Simulation summary

r2SCAN+rVV10 predicts that a Pca2_1 ZrO₂ (001) slab in vacuum (8 cation layers) (c as polar axis, positive polar surface functionalized with OH⁻ and negative one with H⁺, areal density 1 per 27 Å² each) (remark: not checked against measurements; rough, as the bare film leaves this phase) has an energy change from the bare film (per pair of charges put on the faces, taking up H2O, negative if favorable) of -0.914 eV.